Calculations on the (13-1) surface of Lu6Te2S (space group P21/c) with r²SCAN yield a WF of 3.29 eV.
With r2SCAN's bands fitted to HSE06's (without spin-orbit coupling), we obtain for Cu2Ga2SeS3 (space group C2) (temperature: 900, bands: hse06, carriers: holes, doping: 19) a HSE06 band gap of the band structure used of 1.94 eV.
With r²SCAN, we obtain for the bismuth titanium oxide Bi5Ti2O12 (space group #12) a density of 8.28 g/cm^3, a signed distance to the hull of all other phases (positive above) of 62 meV per atom, an E_coh of 4.76 eV/atom and a DOS at E_F of 0.10 per eV per atom.
With r2SCAN+U, we obtain for the potassium vanadium oxide K3V3O8 (space group #164) (remark: without LO-TO splitting) a highest phonon wavenumber at q = 0 (without LO–TO splitting) of 967 cm⁻¹.
Calculations on the barium zirconium oxide Ba4Zr3O10 (space group #139) with Boltzmann equation in r2SCAN yield a wave-like tunneling fraction of the lattice thermal conductivity at 300 K from the Boltzmann transport equation with r2SCAN of 18.03 %, a r2SCAN anisotropy ratio (max/min) of the lattice thermal conductivity κ_L at 300 K of 1.72, a lowest directional κ_L at 300 K (r2SCAN) of 2.06 W/(m·K), a mean fractional phonon linewidth ⟨Γ/ω⟩ at T = 300 K from r²SCAN of 4.6 % and a direction-averaged lattice contribution to the thermal conductivity at 300 K from Boltzmann transport theory at the r2SCAN level of 3.05 W/(m·K).
With r²SCAN, we obtain for the iron cobalt germanide Fe3Co4Ge (space group #229) a maximum atomic magnetic moment μ_max of 3.13 μ_B, a magnetisation μ_0M of 1.97 T, an absolute value of the spin polarization at E_F of 15 % and a lowest energy among non-FM spin configurations, referenced to FM of 194 meV per magnetic atom.
With r2SCAN+rVV10, we obtain for the gold antimonide Au2Sb (space group #164) an E_f of 0.04 eV/atom.
With Meep, on r2SCAN+rVV10, we obtain for shandite Ni3Sn2S2 a 248 nm extinction ratio as a wire-grid polarizer of 30.5 dB and a wire-grid transmission for the passed polarisation at 248 nm of 44 %.
Calculations on the Ti-Nb compound Ti2Nb3 (space group #139) with r²SCAN yield a spin polarization of the current (negative for minority spin) of 0.00 %, a minimum plasma frequency over all directions of 3.29 eV, a largest principal value of the plasma frequency tensor of 4.92 eV, a product of bulk resistivity and electron mean free path of 8.3 10⁻¹⁶ Ω m², a resistivity times electron mean free path along the axis where the product is smallest of 6.8 10⁻¹⁶ Ω m² and a ρ × λ (worst-case axis) of 14.5 10⁻¹⁶ Ω m².
Calculations on Ho2Ni2Sn (space group P4/mbm) with r²SCAN yield an E_f of -0.61 eV/atom.
With r²SCAN, we obtain for HfCd (space group P4/nmm) a bulk elastic modulus of 88 GPa.
With Boltzmann equation in r2SCAN, we obtain for the zinc indium gallium oxide Zn2InGaO5 (space group #194) a wave-like tunneling fraction of the lattice thermal conductivity at 300 K from the Boltzmann transport equation with r2SCAN of 1.15 %, a κ_L,max/κ_L,min at 300 K (r2SCAN, BTE) of 1.81, a lattice thermal conductivity along the least conductive direction at 300 K (BTE, r2SCAN) of 15.14 W/(m·K), a r2SCAN Boltzmann-equation mean phonon linewidth relative to frequency at 300 K of 1.29 % and a lattice thermal conductivity (κ_xx + κ_yy + κ_zz)/3 at 300 K in r2SCAN of 23.3 W/(m·K).
Calculations on the (3-2-12) surface of Ca3Al2O6 (space group R-3) with r²SCAN (remark: perhaps lowered by a distortion) yield a surface energy per unit area of 1.39 J m-2.
With linear response in r2SCAN, we obtain for the Mg-Ni-Rh compound Mg6NiRh5 (space group #71) a r2SCAN e-ph coupling parameter λ (incl. SOC correction, if any) of 0.16.
Calculations on GdHI2 (space group P63/mmc) with r2SCAN+rVV10 yield a volume per atom of 27.2 Å3/atom.
With r2SCAN+rVV10, we obtain for Sc4SiTe3 (space group #194) a bulk elastic modulus of 72 GPa.